Simulation summary

TiNi3Zn2 (P-3m1); DFT-r2SCAN; mean Ti Bader volume: 9.3 Å^3; mean Ni Bader volume: 13.2 Å^3; mean Zn Bader volume: 11.7 Å^3
TlPu2F8 (C2/m); r2SCAN+U; electronic density of states at the Fermi level N(EF): 0.74 per eV per atom
Mg5Cu6Al (Immm); DFT-r2SCAN; L*: 90; CIELAB a* (+ red, − green): -5; colour coordinate b*: -3; C* value in CIELAB color space: 6
AgCu2SiS4 (I-42m); DFT-r2SCAN; Fermi-level DOS projected onto Ag 4d orbitals (per eV per Ag atom): 0.43; Fermi-level DOS projected onto Cu 3d orbitals (per eV per Cu atom): 1.04; Fermi-level DOS projected onto Si 3p orbitals (per eV per Si atom): 0.049; Fermi-level DOS projected onto S 3p orbitals (per eV per S atom): 0.79